Simulation summary

Q: What does HISS give for a threefold-coordinated Ga atom with one dangling bond and three As neighbours, near the interface between HfO₂ and GaAs(110) (1.0 Å into the GaAs from interface 1, the upper (110) face of GaAs against HfO2, total charge 0, reaction: Ga• + H2O → Ga-OH + H) (remark: one path at one site in one model; the released atom ends up bonded, not free; may include a change elsewhere in the stack; not checked against measurements)?
A: The apparent activation energy relative to the separated neutral dangling bond and gas-phase H₂O is 0.91 eV and the final-state energy on the reaction path, measured from the unreacted neutral dangling bond and isolated H₂O is -0.34 eV.

Q: What does r2SCAN give for S substituting for Si at the tetragonal WSi₂(110)/Ta-terminated WC-type TaN(0001) coincidence interface (interfacial solute density of one atom per 0.71 nm², 4:9 surface cells in coincidence at 0.2°, TaN side strained by 3.1% and 2.3%) (remark: not checked against measurements; an idealized interface, with no sites tried inside the TaN; the host has moments that may be an artifact; the conductor would break within itself first)?
A: The substitutional-solute segregation energy to the WSi₂ fracture surface from bulk WSi₂ (negative for favorable segregation) is -3.14 eV.

Task: estimate the RPBE on rescaled r2SCAN geometries result for Ti (titanium) (P6₃/mmc) (remark: not checked against measurements).
Answer: bulk ballistic conductance per unit area along [1-210] at room temperature 0.620 ×10¹⁵ S/m²

Q: What does HSE06 give for Zr_Al near the a-ZrO₂/a-Al₂O₃ interface (0.8 Å into the amorphous Al2O3 from interface 1, at a site bonded to 5 O, Fermi level at the VBM of amorphous ZrO2, against hcp Zr and fcc Al) (remark: one site in one model; includes a wider rearrangement of the stack; not converged with the cell's size; a hybrid's energy for a metal is a doubtful reference; not checked against measurements)?
A: The formation energy of the defect with charge q = +1 is -3.58 eV, the formation energy of the defect with charge q = 0 is 0.71 eV and the formation energy of the defect with charge q = -1 is 5.13 eV.

Q: What does r2SCAN+rVV10 give for a loss peak (mostly the O-H stretch of OH bonded to Si) in the infrared difference spectrum (after less before, reacting groups only, field normal to the surface, 20 cm-1 line width) of the step O-Hf(C5H5)(OH)2* + H2O → O-Hf(OH)3* + CpH (earlier: HfCp(NMe2)3 binds at O-H and loses NMe2 as HNMe2, then H2O replaces the grafted group's NMe2 with OH, releasing HNMe2 (twice)) on α-cristobalite SiO₂(101) surface with 4.9 single silanol groups per nm² (computational cell 1.6 nm² in area) (remark: such values missed their lab check in r2SCAN+rVV10; the product may have lower forms)?
A: The harmonic vibrational wavenumber ν̃ is 3777 cm-1.

Q: What does r2SCAN give for Zn on the Ir site (Zn_Ir) in IrSi (iridium monosilicide) (Pnma) (remark: not checked against measurements)?
A: The heat of solution of zinc (references: bulk Zn and bulk Ir) is 0.97 eV.

Task: estimate the r2SCAN molecular dynamics result for one impact of a neutral 50 eV Ar atom on Cl/Si₀.₅Ge₀.₅(100)-(2×1) at a coverage of 1 Cl per dimer atom (angle of incidence 55° (normal = 0°), 1.64 Å from Cl 2.0 Å above the top and 1.44 Å from Cl 1.9 Å above the top, 0 K, depth below the topmost host atom, negative for positions above it) (remark: one trajectory, not a mean).
Answer: projectile kinetic energy Ek at time 106.4 fs 22.67 eV

Task: estimate the PBEsol ΔSCF on r2SCAN+rVV10 geometries result for a Ga atom (in CH3Ga; bonded to C, and to 4 O of the surface) of the adsorbed product of the step O-H* + O-GaMe2* → (O)2GaMe* + CH4 (earlier: GaMe3 binds at O-H and loses Me as CH4) on hydroxylated rutile SnO₂(110) with 4.7 terminal and 4.7 bridging OH per nm² (at a coverage of 0.78/nm²) (remark: not checked against measurements; the product may have lower forms).
Answer: Ga 2p3/2 core-level shift with respect to Ga bound to 3 C in gaseous Ga(CH3)3 -0.23 eV

Q: What does HISS give for N on O's site next to a vacancy of O in monoclinic HfO2 (P21/c) (on the O site with 4 Hf neighbours at a mean 2.20 Å and the O site with 4 Hf neighbours at a mean 2.20 Å, net spin 0 μB at charge -1 and 1 μB at charge -2, in a metastable form at charge -2) (remark: the pair isn't bound at some charges; the host also self-traps holes; such values missed their lab check)?
A: The luminescence band width at 0 K for capture of a hole by the defect with charge -2 is 0.48 eV.

Q: What does RPBE on r2SCAN geometries give for Au at an W site in a-Ta₄₀W₃₅Si₂₅ (site-averaged) (remark: not checked against measurements; a learned potential made the glass; only 2 sites gave a value)?
A: The E_sub (vs. bulk Au and bulk W) is 0.35 eV.

Q: What does r2SCAN+rVV10//rev-vdW-DF2 give for AlH(CH₃)₂(ads) → AlH(CH₃)(ads) + CH₃(ads) on RhAl(110) (Al/Rh termination, Al precoverage 15.8 nm⁻²) (slab area 1.01 × 10⁻¹⁴ cm² per cell) (remark: the same calculation in rev-vdW-DF2 missed its lab check on clean surfaces' barriers; the surface itself rearranges; an adsorbed state may be short-lived)?
A: The activation barrier for the back reaction starting from separately adsorbed products is 0.12 eV.

Task: estimate the r2SCAN result for In/Gd co-substituted wurtzite AlN with cation-site fractions of 8.33% In and 8.33% Gd (zero pressure, one Al₄₀In₄Gd₄N₄₈ SQS).
Answer: static dielectric constant perpendicular to c at fixed strain 8.94 and clamped static relative permittivity along the c axis 10.54

Q: What does HSE06-D3(BJ)//r2SCAN+rVV10 give for the ligand transfer F* + Al(CH3)3 → CH3* + AlF(CH3)2, which hands CH3 to a top Ga atom (originally bonded to 3 F and 2 O) on fluorinated β-Ga2O3(010), with 11.6 F per nm² (1.37 nm² cell) (remark: r2SCAN+rVV10 missed its lab check on barriers; a bond has opened before the start, over an unknown barrier; a more strongly bound state lies off this path; the saddle may be that of another motion; the surface is metastable, as it has a lower form)?
A: The overall energy barrier, desorption included (largest energy rise from any state to any later state) is 1.54 eV.

Q: What does r2SCAN+rVV10 give for layered hexagonal phase of GaN containing zinc at 8.33% and hafnium at 8.33% of the cation sites, constrained to stay flat (+2% biaxial strain relative to the wurtzite phase's (0001) plane, one Ga₄₀Zn₄Hf₄N₄₈ SQS cell)?
A: The average effective coordination number of Ga is 3.3, the average first-shell bond length of Ga is 1.902 Å, the average effective coordination number of Zn is 3.1, the average first-shell bond length of Zn is 1.959 Å, the average effective coordination number of Hf is 4.2 and the average first-shell bond length of Hf is 2.050 Å.

Q: What does B3LYP-D4/C-PCM with no outer waters give for Ta(C₃H₄O₃)(OH)₄⁻ (aq) (distorted octahedral, singlet, ligand bound by 1 alcohol O and 1 carboxyl O; ligand, in any protonation state: L-lactate)?
A: The highest harmonic vibrational frequency is 3832 cm-1.

Task: estimate the r2SCAN result for a Ga atom (bonded to 4 O; 3.14 Å from the defect) at an O vacancy holding two H (charge 0; as two H on metals; the missing O was bonded to 2 Ga and 1 Zn; nearest metals Ga at 1.8 Å, Zn at 2.0 Å, Zn at 3.0 Å, Zn at 3.1 Å and Ga at 3.2 Å) in amorphous gallium-zinc oxide (1:1 Ga:Zn) (remark: not checked against measurements; a learned potential made the glass; includes a lasting rearrangement of the glass; with the core hole its sign may differ).
Answer: ΔEB(Ga 1s, initial state) with respect to the pristine-film Ga average -0.03 eV and initial-state gallium 1s core-electron binding energy minus that of the same atom without the defect -0.02 eV

Task: estimate the r2SCAN result for a Ga atom (bonded to 4 O; 3.84 Å from the defect) at an O vacancy holding one H (charge -1; as H on metal; the missing O was bonded to 1 In and 2 Ga; nearest metals Ga at 1.7 Å, Ga at 1.9 Å, In at 1.9 Å, In at 3.2 Å and In at 3.3 Å) in amorphous indium-gallium oxide (2:1 In:Ga) (remark: such values missed their lab check; a learned potential made the glass; it may ionize in a larger cell; metals trap two of the electrons, and in HSE06 such forms are almost never as stable as charge +1).
Answer: ⁷¹Ga C_Q 30.7 MHz and quadrupolar asymmetry 0.54

Q: What does r2SCAN+rVV10 give for a shorted capacitor of tetragonal (P4mm) KNbO3 (001) between Co-ended CoAl(001) electrodes (16 cation planes thick, ending in NbO2 below and KO above, CsCl-type CoAl strained to fit the film, abrupt single-domain model, polarized toward the top interface, reached by spontaneous reversal from the opposite polarity) (remark: not checked against measurements; carriers spilled into the film in r2SCAN+rVV10, so barriers and fields reflect a pinned band edge, not the interface)?
A: The zero-field P⊥ of the film-center structure is 30.8 μC/cm2.

Task: estimate the r2SCAN with a full core hole result for an O atom (neighbours Ga at 1.90 Å (which has 4 O), In at 2.08 Å (7 O), In at 2.25 Å (6 O), In at 2.28 Å (6 O)) in amorphous indium-gallium oxide (1:2 In:Ga) (no defects, quench #7, broadening = 1 eV, energy calibrated to expt. ZnO peak) (remark: not checked against measurements; a learned potential made the glass).
Answer: O K-edge absorption cross section at the 1st of 2 peaks 1.40 Mb and O K-edge XAS peak cross-section (peak 2 of 2) 0.99 Mb

Task: estimate the r2SCAN result for Zn/Si co-substituted wurtzite GaN with cation-site fractions of 8.33% Zn and 8.33% Si ((0001) thin film, 0% epitaxial strain, one Ga₄₀Zn₄Si₄N₄₈ SQS supercell, lowest unconstrained path found for ferroelectric switching of 48 f.u.) (remark: not checked against measurements).
Answer: activation barrier for ferroelectric switching 102.8 meV per formula unit

Q: What does LDA give for TiO₂:Sc,Sb (rutile, 1 Sc_Ti + 1 Sb_Ti in 16 f.u.) (lowest arrangement found, stress-free, space group Fmmm, the ideal rutile cell's axes a ≤ b) (remark: not checked against measurements; functionals disagree on whether it's polar; undoped rutile TiO2 comes out much too soft; includes local shifts around the defects)?
A: The polarization P from ionic displacements and formal charges is 0.0 μC/cm2.

Task: estimate the PBE0-D3(BJ)/SMD//B3LYP-D4 result for In–O bond cleavage by F⁻ in the indium silicate cluster model In(OH)₂(H₂O)-OSi(OH)₃ in aqueous solution (3 additional explicit H₂O, etchant at 1 mol L⁻¹, path starting with binding of the new group at the metal center) (remark: this method missed its lab check; includes the metal's uptake of water; the metal may hold too few waters; forms with a further bridge, which can be much lower, were left out).
Answer: ΔG(separated reactants → product complex) at 25 °C -12.0 kJ/mol

Q: What does HISS + one-dimensional multiphonon theory with HSE06 coupling give for the H-Ga pair (Hᵢ–Ga_Al) in alpha-aluminium oxide (R-3c) (spin state with total moment 1 μB for defect charge 0 and 0 μB for defect charge -1) (remark: one charge is never the lowest (negative U); such values missed their lab check badly, and real capture can be far faster)?
A: The direct MPE electron capture cross section at room temperature (initial charge 0) is 4.3e-17 cm².

Q: What does PBEsol on rescaled r2SCAN geometries give for a freestanding 0.97-nm-diameter nanowire oriented along the [2-1-10] direction of Re (rhenium) (P6₃/mmc) (14 atoms per period) (remark: not checked against measurements)?
A: The per-atom excess energy E_exc vs. bulk (0 K) is 1.362 eV per atom and the surface excess energy based on nominal area at 0 K is 3.64 J/m².

Q: What does PBEsol give for indium atoms randomly occupying ruthenium lattice sites in RuAl (ruthenium monoaluminide) (Pm-3m) (2.8 defects per 100 lattice sites, i.e. 6% of the Ru sublattice)?
A: The RMS atomic displacement from lattice sites is 0.11 Å and the largest principal lattice strain in any cell vs. the perfect crystal at the same volume (±2 points) is 0.3 %.

Task: estimate the LC-ωPBE-D3(BJ)/SMD//B3LYP-D4 result for the aqueous cleavage of the Ge-O bond of GeH2(GeH3)-OH (a cluster model of germanium) by F⁻ (microsolvated by 3 extra waters, 1 mol/L etchant, associative route) (remark: this method missed its lab check; the change with temperature is unreliable; rough, as its top isn't a saddle).
Answer: log10 of the pseudo-first-order Eyring rate constant per bond in s⁻¹ at 80 °C and 1 mol/L etchant -1.8

Q: What does r2SCAN give for an In atom (neighbours O at 2.07, 2.09, 2.27 and 2.31 Å; H at 1.80 Å; nearest metal In at 3.09 Å; 1.8 Å from the defect) at interstitial H (charge -1; as H on metal; nearest metals In at 1.8 Å, In at 2.0 Å, Ga at 2.9 Å, In at 3.1 Å and In at 3.3 Å) in amorphous In-Ga oxide (In:Ga = 3:1) (remark: not checked against measurements; a learned potential made the glass; usually not the lowest form at this charge; without the cell's charged background, about 0.2 eV higher per unit of positive charge; with the core hole its sign may differ)?
A: The ΔEB(In 1s, initial state) with respect to the pristine-film In average is 0.39 eV and the initial-state indium 1s core-electron binding energy minus that of the same atom without the defect is 0.14 eV.

Q: What does r2SCAN+rVV10 give for Ca/Sn co-substituted wurtzite AlN with cation-site fractions of 25% Ca and 25% Sn (zero pressure, one Al₂₄Ca₁₂Sn₁₂N₄₈ SQS) (remark: not checked against measurements)?
A: The unit-cell parameter a is 3.370 Å and the c-axis lattice parameter is 5.315 Å.

Task: estimate the ωB97X-D3(BJ) result for the transition state of the gas-phase ligand exchange V(N(CH3)2)4 + SiH2Cl2 → V(N(CH3)2)3Cl + SiH2ClN(CH3)2 (doublet pathway).
Answer: r_V–N (breaking bond) 2.12 Å, bond order (Mayer) of the V–N bond undergoing cleavage 0.46, r_Si–Cl (breaking bond) 2.33 Å, bond order (Mayer) of the Si–Cl bond undergoing cleavage 0.66, length of the forming V–Cl bond 2.68 Å and MBO of the forming V–Cl bond 0.43

Q: What does r2SCAN+rVV10 give for the reaction Si-Si + NH3 → Si-NH2 + H-Si of one molecule with one Si-Si bond in amorphous SiO_x (x = 1.75) in a supercell of composition Si₄₀O₇₀ (product, at a typical 2.31 Å Si–Si bond, attacked Si bonded to 3 O and 1 Si, leaving Si to 3 O and 1 Si at 104°, 112° and 113° to the bond) (remark: the glass is a bond-switching model)?
A: The q_Bader(attacked Si) is 3.23 e, the AIM charge on the departing silicon atom is 3.13 e, the net Bader charge on the reacting molecule's N is -1.65 e and the q_Bader(transferred H) is -0.66 e.

Task: estimate the transition-state theory on r2SCAN+rVV10 result for the reaction O-H* + WF6 → O-WF5* + HF (first ligand exchange) on TiN(111), with a full layer of O in the places of the next N, and H on one O in three (0.93 nm² cell) (remark: this method missed its lab check on barriers; the products lie above the transition state).
Answer: log10 of the reaction rate per free site in s⁻¹ from the gas at 1 Torr and 300 °C 4.2, log10 of the reaction rate per free site in s⁻¹ from the gas at 1 Torr and 400 °C 3.9, log k (base 10, s⁻¹) referenced to the adsorbed state, T = 100 °C 3.5, log k (base 10, s⁻¹) referenced to the adsorbed state, T = 200 °C 5.3, log k (base 10, s⁻¹) referenced to the adsorbed state, T = 300 °C 6.4 and log k (base 10, s⁻¹) referenced to the adsorbed state, T = 400 °C 7.2

Task: estimate the B3LYP-D4/C-PCM with no outer waters result for Sr(C₃H₂O₄)(OH)(H₂O)₅⁻ (aq) (roughly dodecahedral, singlet, ligand bound by 2 carboxyl O; ligand, in any protonation state: malonate).
Answer: highest harmonic vibrational frequency 3830 cm-1